Mg3Se2S (Immm), at 300 K by DFT-r2SCAN → upper cut-off frequency enclosing 50% of the integrated spectral thermal conductivity κ(ω) for 100 nm grains 90 cm-1, upper cut-off frequency enclosing 90% of the integrated spectral thermal conductivity κ(ω) for 100 nm grains 207 cm-1